First-principles data

Within r²SCAN, monoclinic Sr8Mn3N8 (C2/m, No. 12) is found to have a N(E_F) of 0.24 per eV per atom.